α-cristobalite SiO2 (101) with silanol number αOH = 4.9 nm⁻² (single silanols), O atom (in C5H5MgO3; bonded to C and O; accepting an H bond from O; one of 2 alike) of the adsorbed product of the step O-Mg(C5H5)* + O3 → O-Mg(C5H5O3)* (earlier: MgCp2 binds at O-H and loses Cp as CpH), coverage 0.61 × 10¹⁴ cm⁻²
functional: PBEsol ΔSCF on r2SCAN+rVV10 geometries
remark: its lab check passed, but had no case like this; the product may have lower forms; less sure, as electrons probably drifted into a level that the hole pulls down
O 1s core-level binding energy (CLBE, from the surface's pre-adsorption vacuum level, aligned to one measured peak): 538.31 eV
O 1s binding energy shift relative to the substrate peak: 0.37 eV

hydroxylated alpha-phase Al2O3 (0001) with 15.3 × 10¹⁴ bridging OH groups per cm², surface O atom (bonded to H and 2 Al, and to Hf of the adsorbate; level with the adsorbate-free surface's top heavy atom) beside the adsorbed product of the step O-H* + O-Hf(OH)3* → (O)2Hf(OH)2* + H2O (earlier: HfCl4 binds at O-H and loses Cl as HCl, then H2O replaces the grafted group's Cl with OH, releasing HCl (three times)), coverage 0.73 × 10¹⁴ cm⁻²
functional: HSE06 ΔSCF on r2SCAN+rVV10 geometries
remark: its lab check passed, but had no case like this; the product may have lower forms
O 1s core-level binding energy (CLBE, from the surface's pre-adsorption vacuum level, aligned to one measured peak): 536.38 eV
O 1s binding energy shift relative to the substrate peak: 2.22 eV

hydroxylated monoclinic HfO2(-111), with 2.3 terminal OH and 2.3 bridging OH per nm², surface O atom (bonded to 3 Hf, and to Ni of the adsorbate; 1.2 Å below the adsorbate-free surface's top heavy atom) beside the adsorbed product of the step Ni(CO)4 → Ni(CO)3* + CO, coverage 0.76 per nm²
functional: HSE06 ΔSCF on r2SCAN+rVV10 geometries
remark: its lab check passed, but had no case like this; the product may have lower forms
O 1s core-level binding energy (CLBE, from the surface's pre-adsorption vacuum level, aligned to one measured peak): 535.52 eV
O 1s binding energy shift relative to the substrate peak: 0.32 eV